DFT results

| compound | symmetry | case | theory | remark | result |
|---|---|---|---|---|---|
| intermetallic Ca2Ir2Al7Cd | P2/m | - | PET-MAD-S 1.6 (machine-learned potential) | - | mean atomic volume 19.5 Å^3/atom |
| intermetallic RhGa2 | P4/mmm | - | PBEsol | - | softest optical mode frequency at q = 0 (negative if unstable) 111.0 1/cm |
| BaBiO3 | Pm-3m | at 4 GPa | PBEsol | - | reflectance R at λ = 589 nm 4.071 %; RI at 589 nm 1.496; k (589 nm) 0.090; RI at 193 nm 2.389; k (193 nm) 1.181 |
| intermetallic YGa3 | Pm-3m | - | PET-MAD-S 1.6 (machine-learned potential) | without LO-TO splitting | highest Γ-point phonon frequency 195 1/cm |
| Lu2AlSi2 (lutetium aluminum silicide) | Immm | - | HSEsol+SOC | - | density of states N(E) averaged over approximately EF ± 0.2 eV 0.367 states/eV per atom |
| HfZr2TiO8 (hafnium zirconium titanium oxide) | C222 | (010)-plane biaxial strain: -3% | evGW@r2SCAN | - | calculated bandgap 6.31 eV |
| α-CF4 | C2/c | - | HSE06+D3 | - | average electron effective mass 0.67 m0 |
| NbSn2PtTe7Se | Pm | -1.5% uniaxial strain along [001] | PBEsol | - | mean atomic volume 27.9 Å^3/atom |